Crystal & Space group & Method & Volume per atom [Å³/atom] \\
\hline
ordered In$_{0.5}$Ga$_{0.5}$P$_{0.5}$Sb$_{0.5}$ & P3m1 & DFT (PBEsol) & 27.0 \\
ordered Mg$_2$Ge$_{0.5}$Sn$_{0.5}$O$_4$ & P2/m & DFT (PBEsol) & 10.4 \\